Simulation summary

crystal; space group; functional; result
Ba3La3MgTe8; R-3m; r²SCAN+rVV10; "absorption of a small sphere in water (400 to 700 nm) 3.4 μm²/μm³; absorption of a small sphere in water (700 to 1350 nm) 1.7 μm²/μm³"
ZnC2O4N4H6; Pc, no. 7; r²SCAN+rVV10 shifted to the HSE06 gap; "refractive index at long wavelengths 1.67; electronic permittivity 2.77; refractive index at 589 nm 1.68; birefringence at long wavelengths 0.151; birefringence at 589 nm 0.157; Abbe number 64"
Hf2AuZn6; P-3m1, no. 164; r²SCAN; calculated band gap 0.00 eV
Ca8CuGa2; C2/m, no. 12; r²SCAN; "permittivity at 633 nm (ε1) -5.1; permittivity at 633 nm (ε2) 12"
ScMgPd4Ga2; R-3m, no. 166; r²SCAN; states at the Fermi level 0.34 per eV per atom
Cs8O3Cl2; C2/m, no. 12; r²SCAN+rVV10; "hole mass (along c) 3.8 m_e; hole mass (along b) 14 m_e; hole mass (normal to the bc plane) 45 m_e"
LaY2In3Te6; C2/m, no. 12; r²SCAN+rVV10; formation energy -1.17 eV per atom
MgNiSn3; C2/m, no. 12; r²SCAN; "electrons per atom (filled shells, Ni 3d) 9.0; band centre from the Fermi level (filled shells, Ni 3d) -2.13 eV; electrons per atom (filled shells, Sn 5s) 1.7; band centre from the Fermi level (filled shells, Sn 5s) -7.09 eV; electrons per atom (filled shells, Sn 5p) 2.7; band centre from the Fermi level (filled shells, Sn 5p) -3.21 eV"
Ag3FeO4; I-42m, no. 121; HSE06; calculated gap of one spin 2.13 eV
NpCoBeP2; I-4m2, no. 119; r²SCAN; formation energy -0.79 eV per atom
Cs6ZnS4; P63mc, no. 186; r²SCAN+rVV10; distance to the next valence band 0.04 eV
SrPd2Ga3; Cmcm; r²SCAN; bulk modulus 85 GPa